{"compound": "Sc3Au2Al2Zn2", "space_group": "Cm", "method": "DFT-PBEsol", "density of states within about 0.4 eV of the Fermi energy [states/eV per atom]": 0.618}
{"compound": "La2ScTe2S2", "space_group": "I4/mmm", "system": "(100) surface, 7.2 Å film", "method": "DFT-PBEsol", "density of states within about 0.2 eV of the Fermi energy [states/eV per atom]": 0.571}